{"formula": "a-SiO2 (4.1 OH/nm²)", "case": "band of the antisymmetric C-H stretch of CH3 bonded to C (mixed with the antisymmetric C-H stretch of CH3 bonded to N; 3 modes per cell) at the reacting site before the step (O)2Hf(NEtMe)2* + H2O → (O)2Hf(NEtMe)(OH)* + HNEtMe (earlier: Hf(NEtMe)4 binds at O-H and loses NEtMe as HNEtMe, then the grafted group loses NEtMe as HNEtMe to another O-H), 1.5 nm² per periodic cell", "xc": "DFT (PBEsol)", "remark": "not checked against measurements; one small patch, and a learned potential made the glass", "infrared band strength per cell for out-of-plane polarisation [km/mol]": 6.7}